DFT (PBEsol) gives IrCs$_{4}$S$_{4}$ in #12 (remark: not the ground state) a mean distance from S to its nearest neighbour of 2.298 Å.

r²SCAN+D3(BJ) predicts that ordered Sb$_{2}$AsTe$_{1.5}$S$_{0.5}$ in #8 has a mean distance from S to its nearest neighbour of 2.446 Å and a mean distance from Te to its nearest neighbour of 2.804 Å.

r2SCAN meta-GGA predicts that Ba2VSeS3 in P21 has a mean distance from S to its nearest neighbour of 2.206 Å and a mean distance from Se to its nearest neighbour of 2.331 Å.

HSE06 hybrid DFT predicts that Zn$_{2}$CaCs$_{2}$Se$_{3}$S in #8 has a mean distance from S to its nearest neighbour of 2.441 Å and a mean distance from Se to its nearest neighbour of 2.455 Å.

HSE06 hybrid DFT predicts that ordered KSn$_{2}$Se$_{2.5}$S$_{1.5}$ in #1 has a mean distance from S to its nearest neighbour of 2.379 Å.

r²SCAN+D3(BJ) gives AgNCS in #11 a mean distance from S to its nearest neighbour of 1.632 Å.

r2SCAN meta-GGA predicts that Sr2SO5 in C2 has a mean distance from S to its nearest neighbour of 1.604 Å and a mean distance from O to its nearest neighbour of 1.522 Å.

r²SCAN+rVV10 gives ordered Sn$_{0.5}$Ge$_{0.5}$Se$_{0.125}$S$_{0.125}$Te$_{0.75}$ in #8 a mean distance from S to its nearest neighbour of 2.373 Å and a mean distance from Se to its nearest neighbour of 2.509 Å.

r2SCAN meta-GGA gives ordered Cu$_{2}$HfSe$_{2.5}$S$_{0.5}$ in #6 a mean distance from S to its nearest neighbour of 2.245 Å and a mean distance from Se to its nearest neighbour of 2.395 Å.

HSE06 hybrid DFT gives ordered Ba$_{2}$SiSe$_{0.5}$S$_{3.5}$ in #1 a mean distance from S to its nearest neighbour of 2.120 Å.

r2SCAN meta-GGA predicts that Zn$_{2}$SrRb$_{2}$S$_{4}$ in #12 has a mean distance from S to its nearest neighbour of 2.343 Å.

HSE06 hybrid DFT gives Sb$_{4}$SiSe$_{4}$S$_{4}$ in #44 a mean distance from S to its nearest neighbour of 2.338 Å.

HSE06+D3 gives As2OSeS in C2/m a mean distance from S to its nearest neighbour of 2.205 Å and a mean distance from Se to its nearest neighbour of 2.434 Å.

r2SCAN meta-GGA gives VBa$_{2}$Se$_{3}$S in #4 a mean distance from S to its nearest neighbour of 2.174 Å and a mean distance from Se to its nearest neighbour of 2.343 Å.

r2SCAN meta-GGA gives ordered Ag$_{3}$PTe$_{3.5}$S$_{0.5}$ in #6 a mean distance from S to its nearest neighbour of 2.073 Å and a mean distance from Te to its nearest neighbour of 2.495 Å.

HSE06 hybrid DFT predicts that monoclinic LaS$_{2}$ has a mean distance from S to its nearest neighbour of 2.488 Å.